In4Se3S (Pm, no. 6); r2SCAN+D3(BJ); lattice constant a 6.900 Å; lattice constant b 3.986 Å; lattice constant c 8.683 Å
bcc indium metal; r2SCAN meta-GGA; lattice constant a 3.766 Å; density 7.138 g/cm³; mean distance to the nearest neighbour 3.262 Å; mean distance from In to its 8 nearest neighbours 3.262 Å [measured: In (face-centred tetragonal, I4/mmm): density = 7.31 g/cm³ (293 K)]
Zr2Se (Cmcm, no. 63); r2SCAN meta-GGA; lattice constant a 3.507 Å; lattice constant b 6.085 Å; lattice constant c 12.34 Å; density 6.596 g/cm³; mean distance to the nearest neighbour 2.773 Å; mean distance from Se to its 6 nearest neighbours 2.774 Å
lithium niobite (LiNbO2) (R3m, no. 160), Ta substitutional on Nb, substitution level 1/13; r2SCAN meta-GGA; lattice constant a 2.895 Å; lattice constant c 15.91 Å; mean distance from the doped site to its 6 nearest neighbours 2.114 Å; change in volume per atom -0.012 %